Simulation summary

Calculations on MoIrPt8 [P4/m] with r2SCAN+SOC (remark: doubtful: it includes the strain energy of another functional's geometry) yield an IrPt4–MoPt4 mixing energy (I4/m endmembers as reference) of -25.61 meV per atom.